Se substituting for Te (site 2 of 2) in Sn2AsTe (P-3m1) (1 in 9) was studied in N12 (remark: doubtful: it includes the strain energy of another functional's geometry), where its ΔE_sub equals -0.25 eV.
The Mg_Ag defect in Ag2Ca5Cd (Fmmm) (1 out of 8) was studied in DFT-r2SCAN, where its ΔE_sub equals 0.86 eV.
The S_Se defect (5-fold site) in CuLuSe3Sr (Cmcm) (1 out of 18) was studied in SOGGA (remark: doubtful: it includes the strain energy of another functional's geometry), where its ΔE_sub equals -0.31 eV.
The Bi_Sn defect (site 2 of 2) in MgSn4Te5 (C2/m) (1 out of 12) was studied in DFT-HSE06 (remark: doubtful: it includes the strain energy of another functional's geometry), where its ΔE_sub equals 0.75 eV.
Within r2SCAN+D3(BJ), the La_Hf defect in GeHf2O8Ti (P2/m) (1 out of 4) is found to have a ΔE_sub of 3.53 eV.
Within DFT (LDA), the Ag_Mg defect (site 1 of 3) in K2Mg3P4Si (C2) (1 out of 9) (remark: doubtful: it includes the strain energy of another functional's geometry) is found to have a ΔE_sub of 1.72 eV.
Within DFT-r2SCAN, the Cr_Mn defect in Fe3MnN4 (I-42m) (1 out of 4) (remark: doubtful: the cells may be in different spin or electronic states, so their differences needn't come from the stated change) is found to have a ΔE_sub of -1.33 eV.
The In_Sn defect in AlLa9Sn2 (P4/mmm) (1 out of 4) was studied in DFT-HSE06 (remark: doubtful: it includes the strain energy of another functional's geometry), where its ΔE_sub equals 0.63 eV.